Calculations on AlMgO4Sc (No. 160) (-0.8% uniaxial strain parallel to [11-20]) with DFT (PBEsol) yield an average Poisson strain of 0.255 %. With r2SCAN meta-GGA, we obtain for ordered SnSe0.4Te0.6 (No. 166) (+1.2% uniaxial strain parallel to [0001]) an average Poisson strain of -0.387 %. With DFT (PBEsol), we obtain for Co3Ge2 (P-6m2) (+1.5% uniaxial strain along [0001]) an average Poisson strain of -0.325 %. Calculations on V2Se8I (I422) (+1.5% uniaxial strain along [110]) with DFT (PBE) yield an average Poisson strain of -0.316 %.